Simulation summary

According to r2SCAN, Li2(BF4)F (I41/amd) has a nearest neighbours (B–F) of 1.40 Å and a nearest neighbours (Li–F) of 1.97 Å.

According to r2SCAN, CuAl2O4 (I41/amd) has a nearest neighbours (Al–O) of 1.90 Å and a nearest neighbours (Cu–O) of 1.95 Å.

According to r2SCAN, SrVO<sub>2</sub>(PO<sub>4</sub>) (No. 14) has a nearest neighbours (P–O) of 1.51 Å, a nearest neighbours (V–O) of 1.62 Å and a nearest neighbours (Sr–O) of 2.44 Å.

According to r2SCAN, Cu<sub>3</sub>VTe<sub>3</sub>Se (No. 160) has a nearest neighbours (V–Se) of 2.34 Å, a nearest neighbours (Cu–Se) of 2.40 Å and a nearest neighbours (Cu–Te) of 2.56 Å.

According to r2SCAN+rVV10, Ag<sub>4</sub>TiSe<sub>4</sub> (No. 121) has a nearest neighbours (Ti–Se) of 2.44 Å and a nearest neighbours (Ag–Se) of 2.62 Å.

According to r2SCAN, InGaSiF6 (P3m1) has a nearest neighbours (Si–F) of 1.69 Å, a nearest neighbours (Ga–F) of 2.50 Å and a nearest neighbours (In–F) of 2.74 Å.

At the r2SCAN+rVV10 level, AgAlTeS (Cc) shows a nearest neighbours (Al–S) of 2.27 Å, a nearest neighbours (Ag–S) of 2.55 Å and a nearest neighbours (Al–Te) of 2.60 Å.

At the r2SCAN+rVV10 level, MgMn<sub>2</sub>O<sub>8</sub> (No. 164) shows a nearest neighbours (Mn–O) of 1.57 Å and a nearest neighbours (Mg–O) of 2.05 Å.

At the r2SCAN level, ThCF (No. 12) shows a nearest neighbours (C–C) of 1.44 Å, a nearest neighbours (Th–C) of 2.37 Å and a nearest neighbours (Th–F) of 2.52 Å.

According to r2SCAN+U, Fe3BO6 (Pnma) has a nearest neighbours (B–O) of 1.44 Å and a nearest neighbours (Fe–O) of 1.87 Å.

According to r2SCAN+rVV10, ZrWMoO8 (P3m1) has a nearest neighbours (Mo–O) of 1.70 Å, a nearest neighbours (W–O) of 1.72 Å and a nearest neighbours (Zr–O) of 2.08 Å.

According to r2SCAN, Sc<sub>4</sub>SbS<sub>2</sub> (No. 63) has a nearest neighbours (Sc–S) of 2.49 Å and a nearest neighbours (Sc–Sb) of 2.88 Å.

According to r2SCAN, YbCuAl (No. 189) has a nearest neighbours (Cu–Al) of 2.59 Å and a nearest neighbours (Yb–Cu) of 2.90 Å.

According to r2SCAN+U, NaMnSi<sub>2</sub>O<sub>6</sub> (No. 15) has a nearest neighbours (Si–O) of 1.60 Å, a nearest neighbours (Mn–O) of 1.91 Å and a nearest neighbours (Na–O) of 2.32 Å.

At the r2SCAN level, double perovskite NaLaMgWO<sub>6</sub> (No. 12) shows a nearest neighbours (W–O) of 1.81 Å, a nearest neighbours (Mg–O) of 2.04 Å, a nearest neighbours (La–O) of 2.47 Å and a nearest neighbours (Na–O) of 2.51 Å.

At the r2SCAN+rVV10 level, RbLi(NH2)2 (Pnma) shows a nearest neighbours (N–H) of 1.02 Å, a nearest neighbours (Li–N) of 2.04 Å and a nearest neighbours (Rb–N) of 2.92 Å.